Q: What does PBE give for CdCuAl4O8 in F-43m (remark: doubtful: it includes the strain energy of another functional's geometry)?
A: The excess enthalpy over a mechanical mixture of Fd-3m CuAl2O4 and Fd-3m CdAl2O4 is 15.77 meV/atom.